Simulation summary

4H-silicon carbide (space group P6_3mc, no. 186), interstitial Ni, 4H polytype, charge +1, spin 1/2, about Cs symmetry, nucleus: C with 4 Si at 1.88 to 1.89 Å, 4.74 Å from the atom with the most spin, mean of 2 alike by r²SCAN on HSE06 geometries (remark: in a test radical the isotropic part was over 25% off the all-electron value) → isotropic ¹³C hyperfine coupling constant 5.77 MHz, dipolar ¹³C hyperfine coupling constant T (A∥ = a_iso + 2T) 3.20 MHz
cubic diamond (carbon), interstitial C, charge +1, spin 1/2, about D2 symmetry, nucleus: C with 4 C at 1.52 to 1.54 Å, 4.64 Å from the atom with the most spin, mean of 4 alike by HSE → isotropic ¹³C hyperfine coupling constant 3.21 MHz, dipolar ¹³C hyperfine coupling constant T (A∥ = a_iso + 2T) 0.47 MHz, local spin population from Voronoi analysis 0.004 electrons, p-orbital spin population in the atom's PAW sphere 0.002 electrons